Computed values

hybrid DFT (HSE06) gives Ba2CdAs2 in No. 72 (shear strain of +1.5% between the [001] and [010] directions) a calculated band gap of 1.3 eV. hybrid DFT (HSE06) predicts that Pb2SnZn2Se5 in I4mm has a calculated band gap of 0.5 eV. revM11 predicts that rock-salt CdS in Fm-3m (+3.6% biaxial strain in the (111) plane) has a calculated band gap of 5.6 eV. As measured, unstrained CdS (P63mc) has a band gap of 2.42 eV (bulk). DFT (PBEsol) predicts that Fe5Zn2Si in No. 65 (remark: not the ground state) has a calculated band gap of 0.0 eV. hybrid DFT (HSE06) gives AlGeTaO6 in No. 102 (uniaxial strain ε = +1% along [001]) a calculated band gap of 3.7 eV. hybrid DFT (HSE06) predicts that PbMg7S6Se2 in No. 156 has a calculated band gap of 2.3 eV. TM gives MgGaF5 in No. 15 ((100) in-plane biaxial strain of -3.6%) a calculated band gap of 5.7 eV. PBEsol+D3(BJ) predicts that brownmillerite Sr2In2O5 ((100) in-plane biaxial strain of +1.6%) has a calculated band gap of 1.1 eV.